Computed values

Compound	Space group	Method	Result
Sr₂RhZn₃ intermetallic	Pmm2	r²SCAN	V_zz(Rh) 2.46 ×10²¹ V/m²; EFG asymmetry parameter η at the Rh site 0.50
potassium bismuth vanadium chloride (KBiVCl₆)	P-31c	r2SCAN+U+rVV10	V_zz(K) -0.37 ×10²¹ V/m²; EFG asymmetry parameter η at the K site 0.00; K quadrupolar coupling constant C_Q (absolute value) 0.537 MHz; highest K NQR frequency 0.269 MHz; V_zz(Bi) 6.29 ×10²¹ V/m²; EFG asymmetry parameter η at the Bi site 0.00
Cs₃ICl₆	Pbam	r2SCAN+rVV10	V_zz(I) -167 ×10²¹ V/m²; EFG asymmetry parameter η at the I site 0.05; I quadrupolar coupling constant C_Q (absolute value) 2786 MHz; highest I NQR frequency 835 MHz
Nb₃I₇Cl	P3m1	r2SCAN+rVV10	V_zz(Nb) -2.66 ×10²¹ V/m²; EFG asymmetry parameter η at the Nb site 0.67; Nb quadrupolar coupling constant C_Q (absolute value) 20.6 MHz; highest Nb NQR frequency 3.31 MHz; V_zz(Cl) 0.61 ×10²¹ V/m²; EFG asymmetry parameter η at the Cl site 0.00
scandium iron gallium carbide (ScFe₂Ga₂C)	P4/mmm	r²SCAN	V_zz(Sc) -0.73 ×10²¹ V/m²; EFG asymmetry parameter η at the Sc site 0.43; Sc quadrupolar coupling constant C_Q (absolute value) 3.89 MHz; highest Sc NQR frequency 0.818 MHz; V_zz(Fe) 3.72 ×10²¹ V/m²; EFG asymmetry parameter η at the Fe site 0.87
La₂Ni₃ZnSn₄ intermetallic	P-4m2	r²SCAN	V_zz(La) 5.08 ×10²¹ V/m²; EFG asymmetry parameter η at the La site 0.58; La quadrupolar coupling constant C_Q (absolute value) 25.3 MHz; highest La NQR frequency 5.23 MHz; V_zz(Zn) -2.50 ×10²¹ V/m²; EFG asymmetry parameter η at the Zn site 0.00
C₁₈H₈N₂	P2₁/c	r2SCAN+rVV10	V_zz(N) -10.1 ×10²¹ V/m²; EFG asymmetry parameter η at the N site 0.36; N quadrupolar coupling constant C_Q (absolute value) 4.97 MHz; highest N NQR frequency 4.18 MHz
CaY5N6	C2/m	r²SCAN	V_zz(Ca) 0.26 ×10²¹ V/m²; EFG asymmetry parameter η at the Ca site 0.63; Ca quadrupolar coupling constant C_Q (absolute value) 0.259 MHz; highest Ca NQR frequency 0.053 MHz
Ir2Ga	Cmc21	r²SCAN	V_zz(Ga) -4.66 ×10²¹ V/m²; EFG asymmetry parameter η at the Ga site 0.70; Ga quadrupolar coupling constant C_Q (absolute value) 19.3 MHz; highest Ga NQR frequency 10.4 MHz
Ca₆InGa intermetallic	I4/mmm	r²SCAN	V_zz(In) -2.86 ×10²¹ V/m²; EFG asymmetry parameter η at the In site 0.00; In quadrupolar coupling constant C_Q (absolute value) 53.5 MHz; highest In NQR frequency 8.91 MHz; V_zz(Ga) -2.22 ×10²¹ V/m²; EFG asymmetry parameter η at the Ga site 0.00
Ba6RhF	C2/m	r2SCAN+rVV10	V_zz(Rh) -1.66 ×10²¹ V/m²; EFG asymmetry parameter η at the Rh site 0.97; V_zz(F) -0.15 ×10²¹ V/m²; EFG asymmetry parameter η at the F site 0.68
strontium silver uranium sulfide (Sr₂AgUS₅)	Cmc2₁	r2SCAN+rVV10	V_zz(Ag) 12.0 ×10²¹ V/m²; EFG asymmetry parameter η at the Ag site 0.89
CaSc3Al8	R3m	r²SCAN	V_zz(Ca) -0.12 ×10²¹ V/m²; EFG asymmetry parameter η at the Ca site 0.00; Ca quadrupolar coupling constant C_Q (absolute value) 0.123 MHz; highest Ca NQR frequency 0.026 MHz
Ho5Pd2In4	Pbam	r²SCAN	V_zz(Pd) 12.3 ×10²¹ V/m²; EFG asymmetry parameter η at the Pd site 0.42; Pd quadrupolar coupling constant C_Q (absolute value) 196 MHz; highest Pd NQR frequency 56.8 MHz
ThCd3	P63/mmc	r²SCAN	V_zz(Th) 12.6 ×10²¹ V/m²; EFG asymmetry parameter η at the Th site 0.00; Th quadrupolar coupling constant C_Q (absolute value) 944 MHz; highest Th NQR frequency 283 MHz; V_zz(Cd) 7.85 ×10²¹ V/m²; EFG asymmetry parameter η at the Cd site 0.73
lanthanum hafnium nitride (La₃Hf₂N₆)	I4/mmm	r²SCAN	V_zz(Hf) 36.9 ×10²¹ V/m²; EFG asymmetry parameter η at the Hf site 0.00; Hf quadrupolar coupling constant C_Q (absolute value) 3006 MHz; highest Hf NQR frequency 644 MHz
mercury tin bromide (Hg₂SnBr₈)	C2/m	r2SCAN+rVV10	V_zz(Sn) -4.82 ×10²¹ V/m²; EFG asymmetry parameter η at the Sn site 0.25
copper cobalt bromide (CuCoBr₄)	I-4	r2SCAN+U+rVV10	V_zz(Cu) -13.1 ×10²¹ V/m²; EFG asymmetry parameter η at the Cu site 0.00; Cu quadrupolar coupling constant C_Q (absolute value) 69.5 MHz; highest Cu NQR frequency 34.7 MHz; V_zz(Co) 3.61 ×10²¹ V/m²; EFG asymmetry parameter η at the Co site 0.00
Sr₂Ca(BO₃)₂	R-3m	r²SCAN	V_zz(Sr) 7.39 ×10²¹ V/m²; EFG asymmetry parameter η at the Sr site 0.00; Sr quadrupolar coupling constant C_Q (absolute value) 54.5 MHz; highest Sr NQR frequency 9.08 MHz; V_zz(Ca) -3.69 ×10²¹ V/m²; EFG asymmetry parameter η at the Ca site 0.00
EuGa₂(SeO₃)₄	P2/m	r²SCAN	V_zz(Eu) 5.48 ×10²¹ V/m²; EFG asymmetry parameter η at the Eu site 0.99; Eu quadrupolar coupling constant C_Q (absolute value) 120 MHz; highest Eu NQR frequency 31.7 MHz
LaSc₂Al intermetallic	P4/mmm	r²SCAN	V_zz(La) -14.0 ×10²¹ V/m²; EFG asymmetry parameter η at the La site 0.02; La quadrupolar coupling constant C_Q (absolute value) 69.9 MHz; highest La NQR frequency 15.0 MHz; V_zz(Sc) -0.03 ×10²¹ V/m²; V_zz(Al) -1.45 ×10²¹ V/m²
Y2Al3Ge2	C2/m	r²SCAN	V_zz(Y) -2.27 ×10²¹ V/m²; EFG asymmetry parameter η at the Y site 0.62; V_zz(Ge) 7.69 ×10²¹ V/m²; EFG asymmetry parameter η at the Ge site 0.43; Ge quadrupolar coupling constant C_Q (absolute value) 36.5 MHz; highest Ge NQR frequency 5.99 MHz
Na2BaCeBr8	P2/m	r2SCAN+rVV10	V_zz(Na) 0.41 ×10²¹ V/m²; EFG asymmetry parameter η at the Na site 0.62; Na quadrupolar coupling constant C_Q (absolute value) 1.02 MHz; highest Na NQR frequency 0.542 MHz; V_zz(Ba) -13.0 ×10²¹ V/m²; EFG asymmetry parameter η at the Ba site 0.64
CaIr₂Al₄ intermetallic	Pnma	r²SCAN	V_zz(Ca) 2.24 ×10²¹ V/m²; EFG asymmetry parameter η at the Ca site 0.10; Ca quadrupolar coupling constant C_Q (absolute value) 2.21 MHz; highest Ca NQR frequency 0.472 MHz